zinc-blende InP (space group F-43m), erbium atom occupying an indium lattice site, charge-neutral | DFT (r2SCAN) | direction-independent on-site spring constant k of erbium 10.3 eV/Å²